DFT results

Calculations on a surface Hf atom (bonded to 5 O, and to N of the adsorbate; 0.6 Å below the adsorbate-free surface's top heavy atom; one of 2 alike) beside intact adsorbed Hf(NMe2)4 on clean m-HfO2(001) (adsorbate coverage of 0.95 per nm²) with PBEsol ΔSCF on r²SCAN+rVV10 geometries (remark: its lab check passed, but had no case like this; the surface is metastable, as it has a lower form; partly dissociated, with a bond stretched by over 18%; includes a rearrangement of the slab; less sure for a transition metal in a compound) yield an EB(Hf 4f7/2) − EB(substrate Hf 4f7/2) of -0.30 eV.